compound  space group  system  method  change of the net moment by a vacancy [μB]
IrO₂  P4₂/mnm, tetragonal  neutral missing O atom  r²SCAN  0.00